We ran harmonic transition-state theory on RPBE//rev-vdW-DF2 on the elementary step Al(CH₃)F₂* + * → AlF₂* + CH₃* on Pt(111) (remark: a bond is so stretched that an adsorbate may be little more than its pieces) and found that its base-10 logarithm of the forward reaction rate constant in s⁻¹ at 200 °C is 12.3, its base-10 logarithm of the forward reaction rate constant in s⁻¹ at 300 °C is 12.4 and its base-10 logarithm of the forward reaction rate constant in s⁻¹ at 400 °C is 12.4. When a freestanding 0.85-nm-diameter nanowire oriented along the [21̄1̄0] direction of trigonal Ni₂Al₃ (P3̄m1) (17 atoms per unit cell, composition Al₁₀Ni₇) is calculated with RPBE on rescaled r²SCAN geometries (remark: not checked against measurements), the formation energy per atom relative to the bulk compound at 0 K (chemical potential of excess atoms taken from nickel metal) is 0.731 eV atom⁻¹ and the surface energy per nominal area at 0 K (excess atoms referenced to Ni metal) is 1.79 J/m^2. We ran PBEsol on the band of the symmetric stretch of H bonded to B and Ge (one mode per cell) at the reacting site after the step B2H6(g) → BH3* + BH3(g) (at two bonded surface atoms (bare Ge and bare Ge)) on otherwise H-saturated Si(110) surface (computational cell 1.3 nm² in area) (remark: not checked against measurements; the product may have lower forms; rough, from few k-points) and found that its total in-plane IR intensity per cell (both components added) is 310 km/mol. When a regular Si-Si bond near the interface of SiO2 on Si0.75Ge0.25(001) strained to Si (1.5 Å into the Si0.75Ge0.25 from interface 1, total charge 0, reaction: Si-Si + H2O → Si-OH + H-Si) is calculated with r²SCAN+rVV10 (remark: one path at one site in one model; not checked against measurements), the total-energy change from initial to final state is -0.04 eV. We ran HSE06//r²SCAN+rVV10 on the removal of one surface atom as SiBr4(g) on H-passivated 4H-SiC(0001), one H per surface Si, after H→Br exchange of 6.1 atoms per nm² (periodic surface cell, 0.98 nm² in area) (remark: not checked against measurements; an upper bound; on the hexagonally stacked one of this polytype's two terraces) and found that its lowest removal energy found among the sites, with any ligands supplied by the surface is 7.74 eV. We ran HSE06 on W on Hf's site next to Y on Hf's site in monoclinic HfO2 (P21/c) (charge 0, spin 1/2, about C1 symmetry, nucleus: O with 1 W at 1.96 Å, 1 Hf at 2.04 Å and 1 Y at 2.19 Å, 1.96 Å from the atom with the most spin) and found that its isotropic hyperfine parameter a for ¹⁷O is 1.79 MHz, its ¹⁷O anisotropic hfi parameter (A∥ − a)/2 is -4.29 MHz, its ¹⁷O quadrupole coupling constant is -3.08 MHz, its asymmetry of the EFG tensor is 0.68, its site spin magnetisation (Voronoi-cell integration) is 0.027 electrons and its l = 1 component of the spin population in the atom's PAW sphere is 0.005 electrons. We ran HSE06 on a defect pair of a F-on-O substitution and a Sc-on-Zr substitution in monoclinic zirconium(IV) oxide (P2₁/c) (charge +1, spin 1/2, on the O site with 3 Zr at a mean 2.09 Å, about C1 symmetry, nucleus: F with 2 Zr at 2.18 to 2.29 Å and 1 Sc at 2.19 Å, part of the defect, 2.79 Å from the atom with the most spin) and found that its site spin magnetisation (Voronoi-cell integration) is 0.007 electrons and its l = 1 component of the spin population in the atom's PAW sphere is 0.006 electrons. We ran HSE06 ΔSCF on r²SCAN+rVV10 geometries on a surface Al atom (bonded to 3 N; 2.1 Å below the adsorbate-free surface's top heavy atom) beside reacted InMe3 (split into C2H6In (on Al and F) and CH3 (on Al)) on F-covered AlN(0001) (3 F per 4 topmost Al) (surface concentration Γ = 1.00 nm⁻²) (remark: its lab check passed, but had no case like this; the slab has an unscreened polarization field; the slab's own field lowers the top's lines by roughly 0.55 eV against the substrate's; other products may be lower) and found that its binding energy offset of the aluminum 2p3/2 photoemission peak from the substrate's own peak is 0.68 eV. When Rh on Ge's site in rutile GeO2 (P42/mnm) (in its lowest form at each charge) is calculated with HSE06 (remark: the supercell may bias an open shell's anisotropy; not checked against measurements), the variation in defect formation energy with Fermi level at the top of the valence band, charge state +1, isotropic volume change of -1.5% is 78 meV, the variation in defect formation energy with Fermi level at the top of the valence band, charge state +1, isotropic volume change of +1.5% is -76 meV, the strain-induced shift in formation energy under -2% in-plane biaxial strain on (001), q = +1, EF = E_VBM is 64 meV, the strain-induced shift in formation energy under +2% in-plane biaxial strain on (001), q = +1, EF = E_VBM is -68 meV, the change in defect formation energy at -1% strain under uniaxial stress along [100], charge state +1, Fermi level at the VBM is 1 meV and the change in defect formation energy at +1% strain under uniaxial stress along [100], charge state +1, Fermi level at the VBM is -16 meV. When hexagonal Al₀.₇₅Sc₀.₂₅N (layered, basal planes fixed flat) with site occupancies of 2.08% Ca (cation) and 2.08% O (anion) (stress-free, Al₃₅Sc₁₂CaN₄₇O SQS supercell, one configuration) is calculated with r²SCAN+rVV10, the effective coordination number of aluminum is 4.6, the mean bond distance of Al to its bonded neighbours is 1.970 Å, the effective coordination number of scandium is 4.8, the mean bond distance of Sc to its bonded neighbours is 2.101 Å, the effective coordination number of calcium is 4.9 and the mean bond distance of Ca to its bonded neighbours is 2.209 Å. We ran r²SCAN-D4//rev-vdW-DF2 on V(C₅H₅)₂F (solid) (crystalline molecular solid, P2/c symmetry, primitive-cell Z = 4) (remark: the same calculation in rev-vdW-DF2 missed its lab check on differences between like compounds; melting and decomposition are ignored; this method overstates metal-organics' vapor pressures, on average over tenfold) and found that its log10 of the vapor pressure in Pa at 25 °C is -0.7, its log10 of the vapor pressure in Pa at 50 °C is 0.5, its log10 of the vapor pressure in Pa at 100 °C is 2.6, its log10 of the vapor pressure in Pa at 150 °C is 4.1 and its temperature for a sublimation pressure of 1 Torr is 361 K. When gaseous GeF4(PH3) (name: tetrafluoro(phosphine)germanium) is calculated with binary-encounter-Bethe (BEB) theory on G0W0 levels//ωB97X-D3(BJ) (remark: not checked against measurements), the electron kinetic energy at the ionisation cross-section peak (E_peak) is 97 eV. We ran r²SCAN+rVV10 on rescaled r²SCAN geometries on C in an interstitial position in trigonal niobium subnitride (P3̄1m) (another low-energy configuration, substitutional C on the N sublattice with the ejected N left off-lattice, C with 6 Nb and 1 N neighbors and 0.14 Å from the closest N site of the perfect crystal) (remark: not checked against measurements; the lowest interstitial has a host atom off its site, which may take a high barrier to reach) and found that its site energy relative to the r2SCAN minimum, C surrounded by 6 Nb with displaced host N, ZPE-uncorrected is 0.05 eV. When Ar in an interstitial position in cubic ordered In₀.₇₅Al₀.₂₅As (P4̄3m) (ordered alloy) is calculated with HSE06 (remark: the carriers may be the host's own; a charge may not be stable; a lower state may be missing; this method missed its lab check), the q_max (stable charge states) is 2 e and the lowest stable charge state is 0.00 e. When Rh diffusing by the vacancy mechanism in hexagonal molybdenum monocarbide (P6̄m2) (on the Mo sublattice, in a pair with one Mo vacancy) is calculated with optB86b-vdW on r²SCAN geometries (remark: the same calculation in r2SCAN missed its lab check), the activation energy of diffusion at a fixed vacancy concentration is 2.91 eV. When NH₃* → NH₂* + H* on Mo(321) precovered with 7.2 Cl/nm² (slab area 1.11 × 10⁻¹⁴ cm² per cell) is calculated with harmonic transition-state theory on rev-vdW-DF2 (remark: this method missed its lab check on clean surfaces' barriers), the base-10 logarithm of the forward reaction rate constant in s⁻¹ at 200 °C is 3.7, the base-10 logarithm of the forward reaction rate constant in s⁻¹ at 300 °C is 5.2, the base-10 logarithm of the forward reaction rate constant in s⁻¹ at 400 °C is 6.3 and the log10(k_rev/s⁻¹) at 300 °C, per site at unit coverages is -1.4. We ran HSE06 on Ce on B's site in BN (F-43m) (remark: not converged with the cell's size; not checked against measurements) and found that its ZPL (h⁺ capture at q = 0) is 3.62 eV, its Franck-Condon shift dFC for capture of a hole by a center of charge 0 is 0.44 eV, its average phonon energy for hole capture in charge state 0 is 137 meV, its Huang–Rhys factor S (lower bound, hole capture, q = 0) is 3.2, its classical barrier height Eb for nonradiative h⁺ capture at q = 0 is 5.70 eV and its photoluminescence peak energy for radiative recombination of a valence-band hole with the defect in charge state 0 is 3.18 eV. When Al–ligand bond cleavage on Al-terminated NiAl(100) (Al(CH₃CH(CH₂)CH₃)F* → AlF* + CH₃CH(CH₂)CH₃*) is calculated with rev-vdW-DF2 (remark: the saddle has no imaginary mode on a rigid slab; the barrier may be too low, as DFT didn't follow the whole path), the Al-C separation at the saddle point for the dissociating bond is 2.76 Å, the total net Bader charge of the adsorbed species in the TS geometry is -0.88 e and the ΔZPE‡ (forward) is -0.05 eV. We ran LAK with a full core hole on r²SCAN geometries on an O atom (neighbours Ga at 1.90 Å (which has 4 O), Ga at 1.93 Å (5 O), In at 2.06 Å (4 O); 2.32 Å from the defect) at an O vacancy (charge +2; the missing O was bonded to 1 In, 1 Ga and 1 Zn; nearest metals Ga at 2.1 Å, In at 2.4 Å, Zn at 2.4 Å, Zn at 2.8 Å and In at 3.2 Å) in InGaZnO₄ (amorphous, low density, 5.24 g/cm³) (broadening = 1 eV, energy calibrated to expt. ZnO peak) (remark: not checked against measurements; a learned potential made the glass) and found that its O K-edge XANES peak cross-section (only peak) is 1.07 Mb. When an O atom (neighbours In at 2.06 Å (which has 5 O), In at 2.07 Å (5 O), In at 2.07 Å (6 O); 2.51 Å from the defect) at an O vacancy (charge 0; the missing O was bonded to 4 In; nearest metals In at 1.9 Å, In at 2.0 Å, In at 2.4 Å, In at 2.5 Å and In at 3.6 Å) in a-In₂O₃ is calculated with r²SCAN ΔSCF (remark: not checked against measurements; a learned potential made the glass; it may ionize in a larger cell), the O 1s chemical shift in binding energy, referenced to the average of all O sites in the defect-free film is -0.07 eV. We ran r2SCAN on a Zn atom (bonded to 5 O; to 4 O without the defect; 2.71 Å from the defect) at interstitial H (charge -1; as a hydroxyl; nearest metals Zn at 2.2 Å, Zn at 2.4 Å, Zn at 2.5 Å, Zn at 2.5 Å and Zn at 2.6 Å) in non-crystalline In-Zn oxide of metal composition In:Zn = 1:3 (remark: such values missed their lab check; a learned potential made the glass; it may ionize in a larger cell; metals trap two of the electrons, and in HSE06 such forms are almost never as stable as charge +1) and found that its ⁶⁷Zn quadrupolar coupling constant C_Q is 16.3 MHz and its asymmetry ηQ of the quadrupole coupling tensor is 0.58. When SiH₂I₂ adsorbed on CsCl-type RuSi(110), Ru/Si termination, Si precoverage 14.4 nm⁻² (slab area 0.97 × 10⁻¹⁴ cm² per cell) is calculated with r²SCAN+rVV10//rev-vdW-DF2 (remark: the same calculation in rev-vdW-DF2 missed its lab check on clean surfaces), the surface binding energy of the adsorbate, Eb (negative if bound) is -0.54 eV. We ran r²SCAN-D4//ωB97X-D3(BJ) on an intermediate of the gas-phase ligand exchange Sc(MeCp)3 + Al(CH3)3 → Sc(MeCp)2(CH3) + Al(MeCp)(CH3)2 (in the singlet state, with the new bonds and those yet to be cleaved) (remark: not checked against measurements) and found that its relative enthalpy ΔH at 298 K (isolated reactants taken as zero) is -52.0 kJ/mol. We ran r2SCAN on a Ga atom (bonded to 4 O; 3.00 Å from the defect) at interstitial H (charge +1; as a hydroxyl; nearest metals Zn at 2.2 Å, Ga at 2.5 Å, Zn at 2.5 Å, Zn at 2.9 Å and Ga at 3.0 Å) in non-crystalline Ga-Zn oxide of metal composition Ga:Zn = 1:2 (remark: not checked against measurements; a learned potential made the glass; without the cell's charged background, about 0.2 eV higher per unit of positive charge; with the core hole its sign may differ) and found that its initial-state gallium 1s core-electron binding energy minus its mean value in the film without defects is -0.41 eV and its Ga 1s BE shift (initial state only, same atom, defective minus pristine) is 0.20 eV.